Computed values

With r2SCAN+rVV10, we obtain for AlMg2AgTe4 [I-42m] (at 300 kelvin) a cubic forces at classical thermal displacements percent of harmonic of 22, a four phonon percent of heat carrying phonons scattering of 23 and a tunnelling percent of conductivity of 3.